According to PET-OMat-S (machine-learned potential), BaSnS₂ (barium tin sulfide) [P2₁/c] (ε_biax = +1% in the (010) plane) has a total energy per atom referenced to zero strain of 1.416 meV per atom and a mean biaxial stress (tension positive) of 0.704 GPa.

At the HSE06@PBE level, Pb2Bi2Se5 [P-3m1] (+1% biaxial strain in the (0001) plane) shows a calculated lowest direct bandgap of 0.759 eV.

According to WC, ZrOS [F4̄3m] has a direction-averaged hole mass mh (harmonic mean) of 0.570 m0.

According to optB86b-vdW, Sn₂PbSi₅ (tin lead silicide) [Pm] has a calculated band gap of 0.00 eV.

At the HSEsol level, ordered Hf₀.₅Ti₀.₅O₂ [P2₁/m] shows a calculated band gap of 4.81 eV. As measured, Hf0.5Ti0.5O2 (orthorhombic, Pbcn) has an optical gap of 3.42 eV (nanostructure, nanocrystalline sputtered film, allowed indirect transition, optical transmission).

According to HSE06 hybrid DFT, a sheet of ZrS2 (+1% uniaxial strain along a shortest lattice vector) has an E_vac − E_CBM of 4.96 eV.

According to DFT (PBEsol), a sheet of GaSe (+4% biaxial strain in its plane) (remark: without LO-TO splitting) has a highest Γ-point phonon frequency of 296 1/cm.

According to AM05, NbMoCN [P3m1] (ε_biax = +1.2% in the (0001) plane) has a density of states N(E) averaged over approximately EF ± 0.2 eV of 0.332 states/eV per atom, a total energy per atom referenced to zero strain of 6.034 meV per atom and a mean biaxial stress (tension positive) of 7.658 GPa.

According to rigid-ion Morse (force field), ordered Ge₀.₂₅Si₀.₇₅O₂ [P2/m] (+2% strain applied along the [100] axis) has a total energy per atom referenced to zero strain of 3.679 meV per atom and a uniaxial stress (tension positive) of 6.712 GPa.

According to PBE+D3(BJ), Be₃CS [P3m1] (ε_biax = -1.2% in the (0001) plane) has an atomic volume of 9.9 Å³/atom.

According to SevenNet-l3i5 (machine-learned potential), SrMgOTe [Cmcm] has an enthalpy of formation of -1.85 eV/atom.

According to PET-OMat-S (machine-learned potential), HfTi3O8 [C2/m] (+0.8% uniaxial strain along [001]) has a total energy per atom referenced to zero strain of 0.322 meV per atom and a uniaxial stress (tension positive) of 1.203 GPa.